DFT results

Nd2Ir3Ge5 (Ibam); DFT-r2SCAN; bare conduction-electron plasma energy E_p 2.53 eV; minimum unscreened plasma energy over polarizations 2.43 eV; lowest plasmon frequency 17.13 eV; solar energy absorption of an opaque layer 51 %; daylight transmission at 10 nm thickness 31 %; width of the energy range where the principal components of Re ε differ in sign 0.00 eV
La3InO3 (C2/m); DFT-r2SCAN; bare conduction-electron plasma energy E_p 2.02 eV; minimum unscreened plasma energy over polarizations 0.33 eV; lowest plasmon frequency 13.12 eV; solar energy absorption of an opaque layer 62 %; daylight transmission at 10 nm thickness 49 %; width of the energy range where the principal components of Re ε differ in sign 0.80 eV
Ag3Al4 (I4mm); DFT-r2SCAN; bare conduction-electron plasma energy E_p 7.54 eV; minimum unscreened plasma energy over polarizations 5.91 eV; lowest plasmon frequency 13.06 eV; −ε_1/ε_2 at 633 nm 0.84; solar energy absorption of an opaque layer 19 %; daylight transmission at 10 nm thickness 13 %
La3RhPd2In2Sn (Amm2); DFT-r2SCAN; bare conduction-electron plasma energy E_p 3.08 eV; minimum unscreened plasma energy over polarizations 3.00 eV; lowest plasmon frequency 12.37 eV; solar energy absorption of an opaque layer 46 %; daylight transmission at 10 nm thickness 28 %; width of the energy range where the principal components of Re ε differ in sign 0.00 eV
BaPdZnSn2 (I-4m2); DFT-r2SCAN; bare conduction-electron plasma energy E_p 4.77 eV; minimum unscreened plasma energy over polarizations 4.64 eV; lowest plasmon frequency 11.53 eV; solar energy absorption of an opaque layer 45 %; daylight transmission at 10 nm thickness 22 %; width of the energy range where the principal components of Re ε differ in sign 0.00 eV
LaMgPd (P-62m); DFT-r2SCAN; bare conduction-electron plasma energy E_p 3.08 eV; minimum unscreened plasma energy over polarizations 2.76 eV; lowest plasmon frequency 10.51 eV; −ε_1/ε_2 at 633 nm 0.68; solar energy absorption of an opaque layer 38 %; daylight transmission at 10 nm thickness 37 %
YZr2 (Cmcm); DFT-r2SCAN; bare conduction-electron plasma energy E_p 2.89 eV; minimum unscreened plasma energy over polarizations 2.52 eV; lowest plasmon frequency 7.32 eV; −ε_1/ε_2 at 633 nm 0.08; solar energy absorption of an opaque layer 40 %; daylight transmission at 10 nm thickness 19 %
Ti2Ir3Zn2 (C2/m); DFT-r2SCAN; bare conduction-electron plasma energy E_p 3.62 eV; minimum unscreened plasma energy over polarizations 3.41 eV; lowest plasmon frequency 12.96 eV; solar energy absorption of an opaque layer 47 %; daylight transmission at 10 nm thickness 19 %; width of the energy range where the principal components of Re ε differ in sign 0.00 eV
ScMgZnGa (F-43m); DFT-r2SCAN; bare conduction-electron plasma energy E_p 4.39 eV; lowest plasmon frequency 13.35 eV; solar energy absorption of an opaque layer 38 %; daylight transmission at 10 nm thickness 21 %; mean imaginary part of the interband dielectric function from 800 to 2500 nm 51
Zr3Zn2Ga4 (C2/m); DFT-r2SCAN; bare conduction-electron plasma energy E_p 3.20 eV; minimum unscreened plasma energy over polarizations 2.44 eV; lowest plasmon frequency 15.99 eV; solar energy absorption of an opaque layer 48 %; daylight transmission at 10 nm thickness 25 %; width of the energy range where the principal components of Re ε differ in sign 0.00 eV
Co2Al3Si (Fd-3m); DFT-r2SCAN; bare conduction-electron plasma energy E_p 2.05 eV; lowest plasmon frequency 20.34 eV; solar energy absorption of an opaque layer 46 %; daylight transmission at 10 nm thickness 26 %; mean imaginary part of the interband dielectric function from 800 to 2500 nm 44
BaMgGa2 (P21/m); DFT-r2SCAN; bare conduction-electron plasma energy E_p 2.65 eV; minimum unscreened plasma energy over polarizations 1.33 eV; lowest plasmon frequency 10.37 eV; solar energy absorption of an opaque layer 48 %; daylight transmission at 10 nm thickness 28 %; width of the energy range where the principal components of Re ε differ in sign 0.00 eV
Ca2YAg3 (P4/mmm); DFT-r2SCAN; bare conduction-electron plasma energy E_p 4.86 eV; minimum unscreened plasma energy over polarizations 4.02 eV; lowest plasmon frequency 10.28 eV; −ε_1/ε_2 at 633 nm 0.69; solar energy absorption of an opaque layer 33 %; daylight transmission at 10 nm thickness 52 %
MnNiPtAl (F-43m); DFT-r2SCAN; bare conduction-electron plasma energy E_p 6.72 eV; lowest plasmon frequency 17.41 eV; −ε_1/ε_2 at 633 nm 0.12; solar energy absorption of an opaque layer 39 %; daylight transmission at 10 nm thickness 38 %; mean imaginary part of the interband dielectric function from 800 to 2500 nm 11
Ca2Pt3Ga (R-3m); DFT-r2SCAN; bare conduction-electron plasma energy E_p 4.15 eV; minimum unscreened plasma energy over polarizations 3.99 eV; lowest plasmon frequency 11.44 eV; −ε_1/ε_2 at 633 nm 0.44; solar energy absorption of an opaque layer 36 %; daylight transmission at 10 nm thickness 27 %
CoGa3 (P42/mnm); DFT-r2SCAN; bare conduction-electron plasma energy E_p 2.51 eV; lowest plasmon frequency 14.79 eV; solar energy absorption of an opaque layer 51 %; daylight transmission at 10 nm thickness 21 %; width of the energy range where the principal components of Re ε differ in sign 0.00 eV; mean imaginary part of the interband dielectric function from 800 to 2500 nm 23
Pd2B (Pnnm); DFT-r2SCAN; bare conduction-electron plasma energy E_p 5.82 eV; minimum unscreened plasma energy over polarizations 4.15 eV; lowest plasmon frequency 20.27 eV; solar energy absorption of an opaque layer 46 %; daylight transmission at 10 nm thickness 32 %; width of the energy range where the principal components of Re ε differ in sign 0.00 eV
Ba2Ir3ZnSn4 (P-4m2); DFT-r2SCAN; bare conduction-electron plasma energy E_p 3.89 eV; minimum unscreened plasma energy over polarizations 2.49 eV; lowest plasmon frequency 11.76 eV; −ε_1/ε_2 at 633 nm 0.42; solar energy absorption of an opaque layer 40 %; daylight transmission at 10 nm thickness 36 %
YbB2 (P6/mmm); DFT-r2SCAN; bare conduction-electron plasma energy E_p 3.27 eV; minimum unscreened plasma energy over polarizations 3.10 eV; lowest plasmon frequency 18.84 eV; −ε_1/ε_2 at 633 nm 0.27; solar energy absorption of an opaque layer 46 %; daylight transmission at 10 nm thickness 44 %
MgCu2Ga4 (C2/m); DFT-r2SCAN; bare conduction-electron plasma energy E_p 6.90 eV; minimum unscreened plasma energy over polarizations 6.01 eV; lowest plasmon frequency 13.83 eV; −ε_1/ε_2 at 633 nm 0.66; solar energy absorption of an opaque layer 24 %; daylight transmission at 10 nm thickness 12 %
SrCa2Ir (Cmcm); DFT-r2SCAN; bare conduction-electron plasma energy E_p 2.85 eV; minimum unscreened plasma energy over polarizations 2.66 eV; lowest plasmon frequency 6.14 eV; −ε_1/ε_2 at 633 nm 0.09; solar energy absorption of an opaque layer 48 %; daylight transmission at 10 nm thickness 35 %
Zr4CON2 (P2/m); DFT-r2SCAN; bare conduction-electron plasma energy E_p 5.59 eV; minimum unscreened plasma energy over polarizations 4.13 eV; lowest plasmon frequency 15.69 eV; −ε_1/ε_2 at 633 nm 1.3; solar energy absorption of an opaque layer 28 %; daylight transmission at 10 nm thickness 46 %
Ti2TaAl3 (Cmmm); DFT-r2SCAN; bare conduction-electron plasma energy E_p 5.03 eV; minimum unscreened plasma energy over polarizations 4.80 eV; lowest plasmon frequency 17.34 eV; −ε_1/ε_2 at 633 nm 0.05; solar energy absorption of an opaque layer 41 %; daylight transmission at 10 nm thickness 27 %
Th2Fe17 (R-3m); DFT-r2SCAN; bare conduction-electron plasma energy E_p 3.05 eV; minimum unscreened plasma energy over polarizations 2.96 eV; lowest plasmon frequency 9.16 eV; solar energy absorption of an opaque layer 40 %; daylight transmission at 10 nm thickness 20 %; width of the energy range where the principal components of Re ε differ in sign 0.00 eV
V6InSi (Pm-3); DFT-r2SCAN; bare conduction-electron plasma energy E_p 2.16 eV; lowest plasmon frequency 18.89 eV; −ε_1/ε_2 at 633 nm 0.00; solar energy absorption of an opaque layer 38 %; daylight transmission at 10 nm thickness 17 %; mean imaginary part of the interband dielectric function from 800 to 2500 nm 52
Hf4Bi2SbP (P-3m1); DFT-r2SCAN; bare conduction-electron plasma energy E_p 2.40 eV; minimum unscreened plasma energy over polarizations 2.12 eV; lowest plasmon frequency 17.89 eV; solar energy absorption of an opaque layer 47 %; daylight transmission at 10 nm thickness 27 %; width of the energy range where the principal components of Re ε differ in sign 0.00 eV
Nb5GaAs2 (I4/mcm); DFT-r2SCAN; bare conduction-electron plasma energy E_p 3.27 eV; minimum unscreened plasma energy over polarizations 3.01 eV; lowest plasmon frequency 20.73 eV; solar energy absorption of an opaque layer 41 %; daylight transmission at 10 nm thickness 18 %; width of the energy range where the principal components of Re ε differ in sign 0.00 eV
Ca3Ag4Al2 (C2/m); DFT-r2SCAN; bare conduction-electron plasma energy E_p 3.78 eV; minimum unscreened plasma energy over polarizations 3.02 eV; lowest plasmon frequency 11.08 eV; −ε_1/ε_2 at 633 nm 0.70; solar energy absorption of an opaque layer 30 %; daylight transmission at 10 nm thickness 29 %
Mn2FePt (I-4m2); DFT-r2SCAN; bare conduction-electron plasma energy E_p 4.47 eV; minimum unscreened plasma energy over polarizations 4.15 eV; lowest plasmon frequency 11.22 eV; solar energy absorption of an opaque layer 44 %; daylight transmission at 10 nm thickness 17 %; width of the energy range where the principal components of Re ε differ in sign 0.00 eV
Sr3In2Ga3 (Cmcm); DFT-r2SCAN; bare conduction-electron plasma energy E_p 2.53 eV; minimum unscreened plasma energy over polarizations 1.84 eV; lowest plasmon frequency 11.71 eV; solar energy absorption of an opaque layer 44 %; daylight transmission at 10 nm thickness 17 %; width of the energy range where the principal components of Re ε differ in sign 0.00 eV
CuRhIrS4 (Imma); DFT-r2SCAN; bare conduction-electron plasma energy E_p 2.05 eV; minimum unscreened plasma energy over polarizations 1.89 eV; lowest plasmon frequency 21.69 eV; solar energy absorption of an opaque layer 63 %; daylight transmission at 10 nm thickness 35 %; width of the energy range where the principal components of Re ε differ in sign 0.00 eV
La2CoAgIn (P4/mmm); DFT-r2SCAN; bare conduction-electron plasma energy E_p 3.50 eV; minimum unscreened plasma energy over polarizations 2.88 eV; lowest plasmon frequency 11.00 eV; −ε_1/ε_2 at 633 nm 0.33; solar energy absorption of an opaque layer 41 %; daylight transmission at 10 nm thickness 36 %